First-principles data

| Compound | Space group | System | Theory | Remark | Result |
|---|---|---|---|---|---|
| Al4 As4 B3 P3 | R3m | - | r2SCAN | without LO-TO splitting | highest-frequency Γ mode without LO–TO splitting 712 1/cm |
| Ge2 Si2 Ti1 V1 | C2 | - | r2SCAN | - | e-ph coupling constant 0.221; mean free path of electrons at room temperature 12.62 nm |
| Al1 As3 In3 P1 | R3m | -1.5% uniaxial deformation along [1-100] | PBEsol | - | elastic strain energy 1.520 meV atom⁻¹; σ_uniaxial (tensile > 0) -1.237 GPa |
| Cr1 F6 Y1 | R-3 | - | r2SCAN | doubtful: the cell's symmetry or starting geometry may have kept it from a lower structure; without LO-TO splitting | highest-frequency Γ mode without LO–TO splitting 650 1/cm |
| B2 RuAl | Pm-3m | -3% uniaxial strain along [111] | PBEsol | - | product of resistivity and electron mean free path in the ab plane 5.541 10⁻¹⁶ Ω m²; out-of-plane (c-axis) ρλ product 5.419 10⁻¹⁶ Ω m²; elastic strain energy 14.19 meV atom⁻¹; σ_uniaxial (tensile > 0) -11.98 GPa |
| Bi1 Ga1 O4 | Cmmm | sheared by +6.75% between the [100] and [001] axes | r2SCAN | - | elastic strain energy 10.76 meV atom⁻¹; shearing stress 4.368 GPa |
| As2 Cs1 Rb1 Zn2 | P-3m1 | - | optB88-vdW | - | calculated E_gap 0.20 eV |
| ordered AlAs0.75Sb0.25 | R3m | - | GFN1-xTB (tight binding) | - | volume 22.6 Å³ per atom |